Computed values

[GGA-PBE] Rb5PF2 (space group P4/mmm, tetragonal) (remark: doubtful: it includes the strain energy of another functional's geometry): ΔH_f = -1.33 eV per atom